Computed values

[r2SCAN+rVV10] dried amorphous SiO2, with strained, exposed Si and 1.4 free OH per nm², surface Si atom (bonded to 4 O, and to O of the adsorbate; 1.5 Å below the adsorbate-free surface's top heavy atom) beside intact adsorbed butanal, coverage 0.69 per nm² (remark: one small patch, and a learned potential made the glass; the surface is metastable, as it has a lower form; at best metastable, as a reacted form is lower): Si-O bond length (min) = 1.69 Å, d_max(Si–O) = 1.74 Å, length of the Si-O bond to the adsorbed species = 1.84 Å
[r2SCAN+rVV10] amorphous InGaZnO4 surface at a coverage of 6.9 OH per nm², Si atom (in C6H15O3Si; bonded to 3 O, and to O of the surface) of the adsorbed product of the step O-H* + Si(OEt)4 → O-Si(OEt)3* + EtOH, coverage 0.86 per nm² (remark: one small patch, and a learned potential made the glass; the surface is metastable, as it has a lower form; the product may have lower forms): Si-O bond length (min) = 1.62 Å, d_max(Si–O) = 1.64 Å, adsorbate–surface Si–O bond length = 1.60 Å, height above the topmost non-hydrogen atom of the adsorbate-free surface = 1.0 Å
[r2SCAN+rVV10] pristine Cu(111), Si atom (bonded to 3 O and C) of intact adsorbed Si(nPr)(OMe)3, coverage 0.67 per nm²: Si-O bond length (min) = 1.62 Å, d_max(Si–O) = 1.66 Å, Si–C bond length = 1.84 Å, height above the topmost non-hydrogen atom of the adsorbate-free surface = 3.4 Å
[r2SCAN+rVV10] pristine Mo(110), Si atom (bonded to 4 O, and to Mo of the surface) of intact adsorbed Si(OEt)4, coverage 0.89 per nm² (remark: partly dissociated, with a bond stretched by over 18%): Si-O bond length (min) = 1.66 Å, d_max(Si–O) = 1.94 Å, adsorbate–surface Si–Mo bond length = 2.58 Å, height above the topmost non-hydrogen atom of the adsorbate-free surface = 2.2 Å
[r2SCAN+rVV10] hydroxylated monoclinic HfO2(-111), with 2.3 terminal OH and 2.3 bridging OH per nm², Si atom (bonded to 3 O and C, and to O of the surface) of intact adsorbed Si(nPr)(OMe)3, coverage 0.76 per nm²: Si-O bond length (min) = 1.68 Å, d_max(Si–O) = 1.85 Å, Si–C bond length = 1.89 Å, adsorbate–surface Si–O bond length = 1.73 Å, height above the topmost non-hydrogen atom of the adsorbate-free surface = 0.7 Å